DFT results

With HSE06+D3(BJ), we obtain for Al2Ge4O11 [P-1] a bulk modulus of 49 GPa.

With PBEsol, we obtain for In2CdCu2Se3S2 [Cm] a bulk modulus of 65 GPa.